| formula | symmetry | system | functional | remark | result | observed |
|---|---|---|---|---|---|---|
| rhombohedral CuScSi2O6 | R32 | - | r2SCAN meta-GGA | - | computed band gap 1.14 eV | - |
| TiCoAl | I4mm | - | MACE-MPA-0 (machine-learned potential) | - | bulk modulus 135 GPa | - |
| YScCTe | P-3m1 | - | PET-MAD-S 1.6 (machine-learned potential) | - | bulk modulus 90 GPa | - |
| tetragonal NdOs2Al2B | P4/mmm | - | r2SCAN meta-GGA | - | formation energy -0.56 eV/atom | - |
| tetragonal BeHg3S4 | I-42m | -0.5% biaxial strain in the (001) plane | r2SCAN meta-GGA | without LO-TO splitting | highest zone-center phonon frequency 494 cm-1 | - |
| Ba2CaCl6 | P-62m | - | r2SCAN meta-GGA | - | computed smallest direct gap 4.631 eV | - |
| hexagonal Ca3PtAl3Sn2 | P-62m | - | TM | doubtful: it includes the strain energy of another functional's geometry | formation energy -0.64 eV/atom | - |
| zinc-blende AlP | F-43m | +1% biaxial strain in the (110) plane, other dimensions held | HSE06+BSE | - | refractive index at 589 nm with excitons 3.130 | unstrained AlP (zincblende, F-43m): refractive index = 3 (300 K) |